First-principles data

AlPt₂Mg [P4/mmm] was studied in r2SCAN, where its energy of formation equals -1.04 eV per atom.

Within mBEEF, Ir₂GeSi [P4/nmm] is found to have an energy of formation of -0.22 eV per atom.

Within MACE-MPA-0 (machine-learned potential), W₂VHfN₂ [Amm2] is found to have an energy of formation of -0.56 eV per atom.

C₅H₅NSe₃ [P1̄] was studied in r2SCAN+D3(BJ), where its energy of formation equals 0.15 eV per atom.

Within PBEsol, Pb₂CoV₅ [P4̄m2] is found to have an energy of formation of 0.22 eV per atom.

Sr4PSbICl [P1] was studied in SevenNet-l3i5+D3(BJ) (machine-learned potential), where its energy of formation equals -1.56 eV per atom.

Within PET-MAD-S 1.6 (machine-learned potential), Al₅InAg [P4/mmm] is found to have an energy of formation of 0.11 eV per atom.

Mn8Ga [I4/mmm] was studied in PET-OMat-S (machine-learned potential), where its energy of formation equals -0.02 eV per atom.

Sc4FeCo [P4/mmm] was studied in optPBE-vdW, where its energy of formation equals -0.23 eV per atom.

Within r2SCAN, CaAu5Ga2 [Immm] is found to have an energy of formation of -0.39 eV per atom.

Hg₃S₂Se [P6₃mc] was studied in LDA (remark: doubtful: it includes the strain energy of another functional's geometry), where its energy of formation equals -0.24 eV per atom.

Within mBEEF, BaMgAg [P4/nmm] is found to have an energy of formation of -0.28 eV per atom.